Simulation summary

With PBE, we obtain for Zr₃HfO₈ in No. 115 an energy of formation of -3.4 eV per atom.
With MACE-MPA-0+D3(BJ) (machine-learned potential), we obtain for Al₂TeO₆ in No. 65 an energy of formation of -2.3 eV per atom.
Calculations on V₁₀Ge₃Si₃ in No. 189 with MS2 (remark: doubtful: it includes the strain energy of another functional's geometry) yield an energy of formation of -0.4 eV per atom.
With PBEsol, we obtain for NiFeP in No. 6 (remark: doubtful: it includes the strain energy of another functional's geometry) an energy of formation of -0.6 eV per atom.